Computed values

We ran HSE06 + Boltzmann transport with a constant mean free path on YGe3 (#63) (relaxed using the r2SCAN functional, c the shortest axis and b the longest) (remark: the same calculation in r2SCAN missed its lab check; so anisotropic that a polycrystal's value can lie far from the mean) and found that its nH(295 K) from the magnitude of the mean Hall coefficient is 17.7 ×10²² cm⁻³ and its μH(295 K) per nm of mean free path is 0.217 cm2/V·s.
When Nb4V2Si5 (Ibam) (r2SCAN structure, axes c < a < b) is calculated with r2SCAN + SOC + Boltzmann transport with a constant mean free path (remark: the same calculation in r2SCAN missed its lab check), the nH(295 K) from the magnitude of the mean Hall coefficient is 4.35 ×10²² cm⁻³ and the μH(295 K) per nm of mean free path is 0.696 cm2/V·s.